Calculated properties

Within r2SCAN+SOC, CaInGe (space group #194) is found to have a formation energy of -0.5 eV per atom.

Zr3FeAl3Si2 (10-10) (space group #189) (22.8 Å thick layer) was studied in HISS, where its work function equals 3.6 eV.

Within PBEsol, arsenic substituting for silicon in CsCl-type iron monosilicide (on 1 of 16 sublattice sites) is found to have a substitution energy of 2.1 eV.

BaAgF6 (11-20) (space group #166) (11.3 Å thick layer) was studied in BLYP, where its surface energy equals 0.2 J/m².

Within r2SCAN, a neutral oxygen vacancy (next to 1 La and 3 Y) in LaYCN2O2 (space group #156) (28 atoms/cell) is found to have a mean outward shift of the defect site's first shell of neighbours of 0.051 Å and a largest shift of a host atom of 0.074 Å.

Cadmium substituting for antimony (9-fold site) in Ti2SiSb3 (space group #115) (on 1 of 12 sublattice sites) was studied in LDA (remark: doubtful: the average over energy may be far from the value at the Fermi level itself, and can even change the other way), where its density of states within about 0.4 eV of the Fermi level equals 0.480 states/eV per atom.

Within r2SCAN, hafnium indium carbide MAX phase is found to have a density of states within about 0.4 eV of the Fermi level of 0.253 states/eV per atom.

Iron substituting for aluminum (site 2 of 2) in ordered In0.75Al0.25As (space group #8) (on 1 of 6 sublattice sites) was studied in r2SCAN, where its net spin moment of the cell equals 5 μB and its largest spin moment on one atom equals 3.666 μB.

Within MS2, a nanosheet of HfSSe (space group #11) (2-layer slab) is found to have an electron affinity of 5.1 eV.

Mg25Mn2Se27 (space group #44) (dopants close together) was studied in HSE06, where its shortest distance between the two Mn atoms equals 4.214 Å.

Within PBEsol, a neutral tin vacancy (site 1 of 3) in ordered Sn0.3Si0.7 (space group #44) (30 atoms/cell) is found to have a density of states within about 0.4 eV of the Fermi level of 0.150 states/eV per atom.

Bismuth substituting for tellurium (site 4 of 6) in BeHg2Te3 (space group #156) (on 1 of 24 sublattice sites) was studied in r2SCAN+rVV10 (remark: doubtful: the moment doesn't fit the electron count, so bands are partly filled on this k-mesh), where its net spin moment of the cell equals 0.556 μB and its largest spin moment on one atom equals 0.079 μB.

Within r2SCAN, Pb4SeTeS2 (space group Cmmm) (remark: doubtful: the cell and its end members may not have kept one structure) is found to have an energy of mixing from Pb4SeTe3 and Pb4SeS3 in the Cmmm structure of 40.77 meV/atom.

A neutral barium vacancy in BaLaTe2 (space group #194) (32 atoms/cell) was studied in PBEsol, where its density of states within about 0.4 eV of the Fermi level equals 0.460 states/eV per atom.

V3C2 (space group #127) was studied in r2SCAN, where its volume equals 9 Å³ per atom.

Within r2SCAN-L, Se substituting for Ge (site 1 of 2) in GeS2 (space group Fdd2) (1 in 12) (remark: doubtful: it includes the strain energy of another functional's geometry) is found to have a substitution energy of 2.7 eV.